Simulation summary

r²SCAN run on V4Ru8Ga3Si [Pmmm] finished: cell length a = 5.956 angstrom, unit-cell edge length b = 5.957 angstrom, unit cell dimension c = 5.975 angstrom, volumetric mass density = 9.790 g/cm³, mean NN distance = 2.574 angstrom, minimum first-shell distance around Si = 2.568 angstrom